formula  system  method  remark  log10 of an upper bound on the rate constant in s⁻¹ (300 °C, in 100 Pa of N2)
gas-phase reaction CoH(PF3)4 → CoH(PF3)3 + PF3  -  a collision-limit estimate on ωB97M-V//PBE0-D3(BJ) with Lindemann falloff  not checked against measurements  3.6
gas-phase reaction HI → H + I  -  a collision-limit estimate on PBE0-D3(BJ) with Lindemann falloff  not checked against measurements  -18.9
gas-phase reaction RhF6 → RhF5 + F  -  a collision-limit estimate on r²SCAN-D4//PBE0-D3(BJ) with Lindemann falloff  not checked against measurements  -6.3
gas-phase reaction cyclo[C(CHCH2)CHCHCHCHCH] → cyclo[C(CHCH)CHCHCHCHCH] + H  -  a collision-limit estimate on ωB97M(2)//PBE0-D3(BJ) with Lindemann falloff  not checked against measurements  -25.6
the gas-phase reaction CH3CH(CH3)NH2 → CH3CHCH3 + NH2  -  a collision-limit estimate on PBE0-D3(BJ) with Lindemann falloff  not checked against measurements  -11.8
gas-phase reaction BCl3 → BCl2 + Cl  -  a collision-limit estimate on ωB97M(2)//PBE0-D3(BJ) with Lindemann falloff  not checked against measurements  -31.6
gas-phase reaction AlH2(EtCp) → AlH2(CH3) + cyclo[C(CH2)CHCHCHCH]  -  transition-state theory on PBE0-D3(BJ) with Lindemann falloff  the same calculation in ωB97M-V missed its lab check on main-group rates; a bond opens before this saddle, over an unknown barrier  -5.5
gas-phase reaction Cu(hfac)(cod) → Cu(cod) + hfac  cod: 1,5-cyclooctadiene, hfac: hexafluoroacetylacetonate  a collision-limit estimate on r²SCAN-D4//PBE0-D3(BJ) with Lindemann falloff  not checked against measurements  -24.8
gas-phase reaction Al(N(CH3)2)2(acac) → Al(N(CH3)2)(acac) + N(CH3)2  acac: acetylacetonate  a collision-limit estimate on ωB97M-V//PBE0-D3(BJ) with Lindemann falloff  not checked against measurements  -13.6
gas-phase reaction Ti(N(CH3)2)2Cl2 → Ti(N(CH3)2)Cl2 + N(CH3)2  -  a collision-limit estimate on ωB97M-V//PBE0-D3(BJ) with Lindemann falloff  not checked against measurements; unsure, as CCSD(T) disagrees  -7.0
gas-phase reaction Nb(N(CH3)2)5 → Nb(N(CH3)2)4 + N(CH3)2  -  a collision-limit estimate on r²SCAN-D4//PBE0-D3(BJ) with Lindemann falloff  not checked against measurements  1.3
gas-phase reaction CH3NCO → CH3N + CO  -  a collision-limit estimate on PBE0-D3(BJ) with Lindemann falloff  not checked against measurements; the products need a change of spin  -14.3
gas-phase reaction Cu(hfac)(vtms) → Cu(hfac) + vtms  hfac: hexafluoroacetylacetonate, vtms: vinyltrimethylsilane, SiC5H12  a collision-limit estimate on r²SCAN-D4//PBE0-D3(BJ) with Lindemann falloff  not checked against measurements  0.1
gas-phase reaction AlClF2 → AlF2 + Cl  -  a collision-limit estimate on r²SCAN-D4//PBE0-D3(BJ) with Lindemann falloff  not checked against measurements  -29.8
gas-phase reaction Zr(CH3O)(MeCp)2(CH3) → Zr(CH3O)(MeCp)2 + CH3  -  a collision-limit estimate on ωB97M-V//PBE0-D3(BJ) with Lindemann falloff  not checked against measurements  -3.7
gas-phase reaction CuI → Cu + I  -  a collision-limit estimate on PBE0-D3(BJ) with Lindemann falloff  not checked against measurements  -17.2